Relaxed structures from a DFT study of the aqueous cleavage of the Si-Si bond of SiH(SiH3)F-SiH3 (a cluster model of silicon) by OH⁻ with N(CH3)4⁺; 3 further explicit waters, its parts already together

They can include metastable forms and fragments. Learned potentials proposed many of the starting structures.

The reactants' complex (4 C, 1 F, 26 H, 1 N, 4 O and 3 Si atoms, singlet), relaxed in B3LYP-D4 in a continuum of water:
39
pbc="F F F"
F 0.479 -0.665 1.78
Si 1.914 -0.285 2.514
Si 1.709 -0.861 4.784
Si 2.316 2.004 2.153
O -1.068 -2.691 0.147
C -0.404 0.884 -1.06
N 0.452 0.339 -2.164
C 1.587 -0.448 -1.58
C 1.001 1.472 -2.977
C -0.376 -0.553 -3.04
O -3.971 0.016 -2.044
O -2.331 0.382 1.944
O -3.263 -1.253 0.113
H 2.932 -1.125 1.833
H 0.652 -0.034 5.42
H 3.009 -0.596 5.454
H 1.362 -2.298 4.928
H 2.485 2.29 0.705
H 3.558 2.376 2.879
H 1.18 2.8 2.682
H -1.927 -2.151 0.129
H 0.214 1.531 -0.428
H -0.797 0.045 -0.479
H -1.224 1.456 -1.508
H 1.172 -1.263 -0.976
H 2.19 0.223 -0.958
H 2.191 -0.849 -2.402
H 1.603 2.111 -2.32
H 0.16 2.038 -3.396
H 1.621 1.057 -3.78
H -1.195 0.04 -3.462
H 0.264 -0.947 -3.839
H -0.773 -1.369 -2.427
H -4.468 0.79 -1.744
H -3.714 -0.478 -1.189
H -2.711 -0.252 1.248
H -1.394 0.141 1.996
H -4.003 -1.766 0.468
H -0.433 -2.113 0.597

The products' complex (4 C, 1 F, 26 H, 1 N, 4 O and 3 Si atoms, singlet), relaxed in B3LYP-D4 in a continuum of water:
39
pbc="F F F"
F 3.186 0.489 -2.719
Si 1.904 0.002 -1.793
Si 0.871 -1.683 -3.087
Si 2.41 -3.43 0.459
O 0.928 1.21 -1.474
C 0.262 0.043 1.982
N -1.205 -0.099 1.704
C -1.802 1.256 1.469
C -1.402 -0.947 0.484
C -1.875 -0.746 2.877
O -1.478 1.618 -2.414
O 1.084 3.277 0.121
O -1.418 4.035 -0.948
H 2.591 -0.549 -0.587
H 1.753 -2.865 -3.296
H 0.517 -1.144 -4.431
H -0.386 -2.162 -2.451
H 3.507 -3.341 -0.533
H 2.31 -4.825 0.959
H 2.686 -2.521 1.597
H -1.54 3.234 -1.505
H 0.735 0.511 1.112
H 0.681 -0.954 2.154
H 0.388 0.671 2.871
H -1.302 1.713 0.608
H -2.873 1.134 1.268
H -1.647 1.865 2.367
H -0.951 -1.929 0.666
H -0.912 -0.454 -0.361
H -2.478 -1.045 0.298
H -1.722 -0.112 3.759
H -1.425 -1.733 3.034
H -2.945 -0.843 2.657
H -0.539 1.422 -2.103
H -1.403 1.768 -3.368
H 1.808 3.839 -0.191
H 1.098 2.469 -0.482
H -0.546 3.876 -0.523
H 1.129 -3.049 -0.18

An intermediate (4 C, 1 F, 26 H, 1 N, 4 O and 3 Si atoms, singlet), relaxed in B3LYP-D4 in a continuum of water:
39
pbc="F F F"
F -0.578 -1.719 -0.167
Si -0.134 -3.523 1.252
Si -1.929 -2.373 2.226
Si 1.852 -2.278 1.228
O -2.558 -0.21 -1.074
C -0.286 1.851 1.128
N 0.506 2.47 0.015
C 1.469 3.468 0.584
C -0.424 3.159 -0.937
C 1.266 1.403 -0.713
O 0.439 -1.716 -2.532
O -1.112 0.328 -3.489
O 0.159 -4.909 2.225
H -0.449 -4.228 -0.011
H -1.571 -0.963 2.537
H -2.366 -2.991 3.515
H -3.128 -2.354 1.343
H 2.929 -2.919 2.044
H 1.643 -0.922 1.802
H 2.408 -2.108 -0.143
H -1.85 -0.777 -0.678
H -0.994 1.137 0.694
H -0.82 2.647 1.658
H 0.407 1.336 1.803
H 2.136 2.948 1.282
H 0.897 4.244 1.108
H 2.044 3.907 -0.24
H 0.171 3.606 -1.742
H -1.118 2.415 -1.343
H -0.972 3.935 -0.388
H 1.828 1.872 -1.529
H 1.948 0.919 -0.006
H 0.552 0.674 -1.108
H 0.092 -1.742 -1.593
H 1.381 -1.507 -2.448
H -0.501 -0.406 -3.225
H -1.551 0.01 -4.292
H -2.175 0.059 -1.934
H 0.391 -4.741 3.15
